DFT results

When a (001) slab of cubic PtPS [P2$_{1}$3, No. 198] (8.7 Å film) is calculated with PBEsol, the E$_{surf}$ is 0.47 J/m^2.
When v$_{Ga}$[0] (next to 1 As and 3 Sb) in monoclinic Ga$_{4}$InAsSb$_{4}$ [Cm, No. 8] (30-atom cell, from the pure elements) is calculated with r2SCAN (remark: doubtful), the E$_{f}$ is 2.61 eV.